When Cd1 Ga4 [C2/m] is calculated with OFR2 (remark: doubtful: it relaxed to a cell whose proportions differ from the given one's by over 8%), the volume is 19.5 Å³ per atom. When AuSnSb [P3m1] is calculated with GGA-PBEsol, the elastic Debye temperature is 157.1 K. We ran r²SCAN on AlPO2S2 [P1] and found that its mean electron effective mass is 0.86 electron masses. We ran SCAN on Pt2 S3 Te1 [P3m1] (+3% (0001) biaxial strain) and found that its density of states within about 0.2 eV of the Fermi level is 0.214 states/eV per atom. When Hg7 Se1 Te6 [R3m] is calculated with DFT-LDA, the formation energy is -0.14 eV per atom. We ran GGA-PBEsol on silver tetrathiophosphate [P-43m] (remark: without LO-TO splitting) and found that its highest zone-center phonon frequency is 465 cm⁻¹. When TiTaIr2 [Pm] (on the lattice of ZrTaIr2) is calculated with r2SCAN+SOC, the computed band gap is 0.00 eV. We ran HSE on Ba1 Ge1 O1 [R-3m] and found that its formation energy is -1.41 eV per atom. We ran r²SCAN on Hf2PdAg [Fm-3m] and found that its density of states within about 0.2 eV of the Fermi level is 1.054 states/eV per atom and its mean Fermi velocity is 3.886 10⁵ m/s. We ran GGA-PBEsol on rubidium hexachloroplumbate(IV) [P-3m1] and found that its mean electron effective mass is 0.49 electron masses. We ran HSE on Bi3 In2 Sb1 Te2 [P1] (remark: doubtful: it includes the strain energy of another functional's geometry) and found that its formation energy is -0.12 eV per atom. We ran MACE-MPA-0 (machine-learned potential) on YAu2AgGa2 [P-3m1] and found that its volume is 19.4 Å³ per atom. We ran TM on Mo2 Pt1 Ti3 [P4/mmm] (at 6 gigapascals) and found that its volume is 15.1 Å³ per atom. When MgCo2P2 [I4/mmm] is calculated with WC, the computed band gap is 0.00 eV. We ran GGA-PBEsol on Cd2 Mg1 S2 Se1 [I-4m2] (+1.6% (001) biaxial strain) (remark: without LO-TO splitting) and found that its highest zone-center phonon frequency is 336 cm⁻¹. When LuCuSe2 [R-3m] is calculated with r²SCAN (remark: without LO-TO splitting), the highest zone-center phonon frequency is 318 cm⁻¹.